Calculated properties

formula  symmetry  system  theory  copper interstitial migration energy along the most favorable pathway [eV]
perovskite calcium titanate  Pnma  -  r²SCAN (on a learned potential's structures, which DFT didn't relax again where its forces were small, with any size correction from that potential's own relaxations)  0.488
NiSeO4  Cmcm  -  r²SCAN+U (on a learned potential's structures, which DFT didn't relax again where its forces were small, with any size correction from that potential's own relaxations)  1.644
γ-magnesium orthogermanate  -  ion: Cu, by: interstitial, directions: 1  r²SCAN (on a learned potential's structures, which DFT didn't relax again where its forces were small, with any size correction from that potential's own relaxations)  0.21
GaMg6NaO8  P4/mmm  -  r²SCAN (on a learned potential's structures, which DFT didn't relax again where its forces were small, with any size correction from that potential's own relaxations)  0.306
nickel tellurite  Pnma  -  r²SCAN+U (on a learned potential's structures, which DFT didn't relax again where its forces were small, with any size correction from that potential's own relaxations)  0.624